Simulation summary

harmonic transition-state theory on optB88-vdW//rev-vdW-DF2 predicts that the reaction Al(C2H5)(hfac)* → Al(C2H5)* + hfac* on Al-terminated θ-CuAl2(001) (hfac: hexafluoroacetylacetonate) (remark: the same calculation in rev-vdW-DF2 missed its lab check on barriers; the surface itself rearranges; no saddle was found on the path) has a log10 of the reverse rate coefficient in s⁻¹ per surface site at 300 °C, for unit coverages of the reacting species of 6.0.
r2SCAN gives the 4H polytype of SiC (P6₃mc) with nitrogen substituted for 2.78% of its carbon atoms (1.3×10²¹ dopants per cm³) (dopants: neutral and periodic, site: hexagonal, neighbors: 4 Si, lattice: undoped r2SCAN, site symmetry: 3m, SOC: off) (remark: the same calculation in HSE06 missed its lab check; another form is close in energy, and other methods may prefer it) a theoretical bandgap shift of the undoped host with the same number of added electrons and a uniform compensating background of -0.012 eV, a conductivity effective mass of the undoped host with an equal electron concentration in jellium of 0.443 m_e and a bare plasma frequency ωp of the dopant-free host with equally many electrons in jellium of 2.05 eV.
scalar-relativistic Hartree-Fock gives a neutral Be atom interacting with a neutral Ag atom in vacuum (pair energy minus the sum of the isolated-atom energies, lowest state found) (remark: not checked against measurements) a two-body interaction energy at 0.4 Å separation of 759.1 eV, a two-body interaction energy at 0.45 Å separation of 550.3 eV, a two-body interaction energy at 0.5 Å separation of 410.4 eV, a two-body interaction energy at 0.6 Å separation of 242.9 eV, a two-body interaction energy at 0.7 Å separation of 149.2 eV and a two-body interaction energy at 0.8 Å separation of 91.23 eV.
RPA@PBEsol//r²SCAN+rVV10 predicts that CO adsorbed on the bare (110) facet of Mo (molecularly adsorbed at 0.89 per nm²) (remark: not checked against measurements) has an adsorption energy, negative when adsorption is favourable of -1.42 eV.
r²SCAN+rVV10 gives polar orthorhombic (Pca21) HfO₂ with Ca on 6.25% of the cation sites and compensating vacancies on 3.12% of the O sites (cell relaxed to zero stress, single Hf₃₀Ca₂O₆₂ SQS, all units switched together through Pbcm, oxygen penetrating the cation planes) a VTS per cation of 32.88 Å³ and a theoretical bandgap (at the transition state) of 3.87 eV.
unimolecular rate theory on r²SCAN-D4//PBE0-D3(BJ) predicts that gaseous cyclo[C(CH2CH3)(SiH3)CHCHCHCH] (10 Pa in N₂ diluent (100 Pa)) (remark: the same calculation in ωB97M-V missed its lab check on main-group rates; faster routes may be missing) has a decadic logarithm of the maximum total rate coefficient for single-step unimolecular decomposition in s⁻¹ at 100 °C of -15.3, a decadic logarithm of the maximum total rate coefficient for single-step unimolecular decomposition in s⁻¹ at 200 °C of -7.7, a decadic logarithm of the maximum total rate coefficient for single-step unimolecular decomposition in s⁻¹ at 300 °C of -2.7, a decadic logarithm of the maximum total rate coefficient for single-step unimolecular decomposition in s⁻¹ at 400 °C of 0.8 and a temperature where the upper bound to the summed rate of one-step unimolecular decomposition pathways equals 0.01 s⁻¹ of 320 °C.
r2SCAN gives an O atom (bonded to 3 In; 2.75 Å from the defect) at interstitial H (charge -1; as H on metal; nearest metals In at 1.8 Å, In at 2.7 Å, In at 2.7 Å, In at 3.1 Å and In at 3.1 Å) in amorphous 10:1:1 indium-gallium-zinc oxide (remark: such values missed their lab check; a learned potential made the glass; usually not the lowest form at this charge) a ¹⁷O quadrupole coupling C_Q (eQV_zz/h) of 3.97 MHz and an asymmetry parameter of the nuclear quadrupole interaction of 0.64.
HSE06 gives a hydrogen interstitial defect paired with the oxygen vacancy in HfZrO₄ (HZO) (space group Pc) (polar orthorhombic phase, alternating Hf/Zr (001) layers, charge state -2, S = 1/2, O site coordinated by 1 Hf and 2 Zr (average distance 2.11 Å), approximately C1 symmetry) a sum of H atomic spin populations of 0.12 electrons, a sum of Hf atomic spin populations of 0.02 electrons, a sum of O atomic spin populations of 0.21 electrons and a sum of Zr atomic spin populations of 0.65 electrons.
r²SCAN+rVV10//rev-vdW-DF2 gives the reaction N(CH3)2* → CH3NCH2* + H* on Al/Sc-terminated Al3Sc(111) (remark: not checked against measurements) a ΔrE for separately adsorbed species of -0.55 eV.
HISS predicts that a C dangling bond (backed by three Si) with added NH2 near the interface of SiO2 on the polar faces of 4H-SiC (depth 0.9 Å in the 4H-SiC, SiO₂ on C-face (0001̄), interface 2) (remark: one site in one model; a lower structure may be missing; the same calculation in HSE06 missed its lab check) has an ε(+1/0) − E_VBM, 4H-SiC of 0.80 eV.
PBE0-D3(BJ) predicts that gaseous ZrF2(OH)2 has a dipole moment of 3.35 D, a HOMO eigenvalue of -9.67 eV, a theoretical H-L gap of 9.04 eV, a zero-point energy (ZPE) of 74.4 kJ/mol, a standard absolute molar entropy, 298 K of 373 J/(mol K) and an ω of the strongest IR band (harmonic) of 4017 cm⁻¹.
r2SCAN predicts that an O atom (neighbours Ga at 1.81 Å (which has 4 O), In at 2.13 Å (5 O), In at 2.19 Å (5 O); 2.43 Å from the defect) at interstitial H (charge -1; as H on metal; nearest metals In at 1.8 Å, In at 2.0 Å, In at 2.9 Å, Zn at 3.0 Å and Zn at 3.0 Å) in amorphous 1:1:2 indium-gallium-zinc oxide (remark: not checked against measurements; a learned potential made the glass; usually not the lowest form at this charge; includes a lasting rearrangement of the glass; without the cell's charged background, about 0.2 eV higher per unit of positive charge; with the core hole its sign may differ) has an O 1s BE shift (initial state only) vs. mean O BE of the defect-free film of -0.45 eV and an initial-state O 1s core-level shift (CLS) from the same atom's binding energy in the pristine structure of -0.58 eV.
r2SCAN predicts that an unsupported 1.17-nm-thick nanosheet with (110) faces, made of Nb (niobium metal) (space group Im3̄m) (conduction along [001] at 300 K, 5 atomic planes thick) (remark: not checked against measurements) has a G_ball/W of 24.8 G₀/nm, a ballistic conductance per unit cross-sectional area of 1.64 ×10¹⁵ S/m², a ballistic conductance per unit area normalised by its bulk value of 0.859 and a bulk-normalized conductivity (CRTA, same τ as bulk) of 0.801.
HSE06 on r²SCAN geometries (VASP) gives Cd on Al's site at the intrinsic stacking fault on (111) in AlN (space group F-43m) (charge -1, relative to its site in the bulk on the polar fault's lower-energy side) (remark: not checked against measurements; uncertain by about 0.02 eV from the potential step across the fault) an E_seg (hexagonal stacking, 0.3 Å from the fault midplane toward the cation face) of 0.465 eV, a site energy at 2.2 Å from the fault center toward the anion face (hexagonal stacking) of 0.126 eV and an E_site (cubic stacking, 4.7 Å from the fault midplane toward the anion face) of -0.036 eV.
r2SCAN predicts that interstitial H in amorphous In-Ga-Zn-O with an In:Ga:Zn atomic ratio of 1:4:1 (number of atoms: 174, sample index: 6) (remark: a learned potential made the glass; not checked against measurements; the RPA puts such levels lower in energy) has a level depth EC − ε(+1/-1) with each charge at its own most stable site (charge -1 limited to the hydride form) of -0.58 eV and a +1/-1 transition level depth below the conduction band edge, from the global-minimum site of each charge state of -0.38 eV.
rev-vdW-DF2 predicts that an adlayer of atomic Sc on Sc/Si-terminated ScSi(010) (axes c < a < b) (A = 1.16 nm²) (remark: not checked against measurements) has an adlayer formation energy per adsorbate at 0.9/nm², with bulk Sc as the reference state of 1.38 eV and an adlayer formation energy per adsorbate at 6.9/nm², with bulk Sc as the reference state of 0.21 eV.
HSE06 predicts that interstitial Pt in zinc-blende InP (space group F-43m) (remark: a lower state may be missing; spin-orbit coupling matters here, and is left out; less sure for a partly filled d or f shell; this method missed its lab check) has a charge-state transition level (+/0) referenced to the VBM of 0.39 eV and a charge-state transition level (+/0) under the CBM of 1.03 eV.
RPBE on r²SCAN geometries gives Pd_Al at the (112) APB in RuAl (ruthenium aluminide) (space group Pm3̄m) (fault vector 1/2[111̄], slid laterally off the ideal configuration) (remark: not checked against measurements; may be too low, as whole planes slid) an E_seg at the site nearest the fault plane, negative for binding of -1.030 eV.
transition-state theory on r²SCAN+rVV10 gives the reaction O-H* + Ru(tmm)(CO)3 → O-Ru(CO)3(tmm·H)* (Ru(tmm)(CO)3 = tricarbonyl(trimethylenemethane)ruthenium) at a full inhibitor layer of acetic acid (bound by AcOH + OH* → C2H3O2* + H2O; 3.4 per nm²), less one molecule per cell, on non-crystalline SiO₂ with 4.1 surface OH groups per square nanometer (supercell area 1.45 nm², p_gas = 10 Pa) (remark: not checked against measurements; one patch of a glass that a learned potential made; the product can fall back, so it assumes a further step that takes 1 s; the slab has a lower form; with estimated vibrations) a log₁₀ of the net reaction rate per surface site (s⁻¹) at 150 °C, side reactions ignored of -10.8, a log₁₀ of the net reaction rate per surface site (s⁻¹) at 250 °C, side reactions ignored of -11.1 and a log₁₀ of the net reaction rate per surface site (s⁻¹) at 350 °C, side reactions ignored of -11.6.
ωB97M-V//ωB97X-D3(BJ) gives gaseous WFCl3 (name: trichlorofluorotungsten) a ground state multiplicity M of 3.
r2SCAN gives an O atom (bonded to 2 Ga; to 2 Ga and 1 Zn without the defect; 1.49 Å from the defect) at interstitial H (charge +1; as a hydroxyl; nearest metals Ga at 2.5 Å, Ga at 2.6 Å, In at 2.6 Å, In at 2.7 Å and In at 2.7 Å) in a-InGaZnO₄ obtained at a quenching rate of 3 K ps⁻¹ (remark: such values missed their lab check; a learned potential made the glass; the sign means little, as η is near 1) a ¹⁷O quadrupole coupling C_Q (eQV_zz/h) of 3.47 MHz and an asymmetry parameter of the nuclear quadrupole interaction of 0.98.
LDA on r²SCAN+rVV10 geometries predicts that the 180° domain boundary on (314̄0) in wurtzite MgS (IDB* domain wall, kink-to-kink distance 3½ cells, elementary step carried by the kinks already present) (remark: not checked against measurements) has a DW energy of 99.6 mJ/m² and a domain-wall sideways-motion barrier per unit area (entire wall advancing one step) of 47.8 mJ/m².
r²SCAN+rVV10 predicts that rocksalt MgO with 2 Mg replaced by Be in a supercell of 16 formula units (single quasirandom cell, (001) film, biaxial strain ε∥ = +1%, SG P1) (remark: not checked against measurements) has an elastic strain energy relative to the stress-free state of 3.1 meV per formula unit and a mean in-plane stress (positive for tension) of 2.7 GPa.
rev-vdW-DF2 predicts that Mo(NH3)(PF3) adsorbed on Mo/N-terminated β-Mo2N(001) (remark: some starts fell apart, so it may be short-lived) has a shortest adsorbate-surface Mo-Mo bond length of 2.42 angstrom, a d(Mo_ads–N_surf), shortest of 2.52 angstrom, a d(P_ads–Mo_surf), shortest of 3.13 angstrom, a d(Mo–P) in the adsorbate of 2.30 angstrom, a max. F-P bond length (adsorbate) of 1.63 angstrom and a d(Mo–N) in the adsorbate of 2.23 angstrom.